According to r²SCAN, monoclinic NpLiNaS₃ (P2₁/m, No. 11) has a splitting between the top valence band and the next same-spin band of 0.00 eV.

At the r²SCAN level, orthorhombic NiCoGe₂ (Pmc2₁, No. 26) shows a hydrostatic bulk modulus of 147 GPa.

According to r²SCAN, the 151Eu Mössbauer spectrum of Eu-123 (Cu₃EuBa₂O₇) has a europium isomer shift referenced to EuF₃ of 0.9 mm/s.

At the r²SCAN level, orthorhombic NiHf₄N₂ (Cmcm, No. 63) shows a dNN(Hf–N) of 2.24 angstrom and a dNN(Hf–Ni) of 2.55 angstrom.